Calculated properties

With r²SCAN, we obtain for Ca2GeF8 (C2/m) a mean distance from the Ca site to its 8 nearest neighbours of 2.374 Å.
Calculations on Cu2Mn2TeO6 (C2/m) with GGA-PBEsol (remark: not the ground state) yield a magnetic moment of 0.7 μB per atom.
Calculations on Pb4Si7C (P3m1) with LDA yield a density of states within about 0.4 eV of the Fermi level of 0.215 states/eV per atom.
With r2SCAN+SOC, we obtain for Nb11Mo (Immm) a theoretical band gap of 0.0 eV.